AgKCsSbCl6 [F-43m] | PBEsol+D3 (remark: doubtful: the cell and its end members may not have kept one structure) | alloy formation enthalpy from the Fm-3m parent compounds Cs2AgSbCl6 and K2AgSbCl6: 0.379 meV per atom